Computed values

Within r2SCAN meta-GGA, PbGeO₂ [P4/nmm, No. 129] is found to have a conduction-band effective mass of 0.38 m₀.